* BiSnLi [R-3m]: DFT (PBEsol) volume 27.1 Å³ per atom
* YLiS$_{2}$ [R-3m]: DFT (PBEsol) volume 19.6 Å³ per atom
* γ-MoC [P-6m2], +2% biaxial strain in the (10-10) plane: DFT-LDA volume 10.3 Å³ per atom
* HfRhNiCu [Pmmm], +0.8% biaxial strain in the (001) plane: r²SCAN+rVV10 volume 13.8 Å³ per atom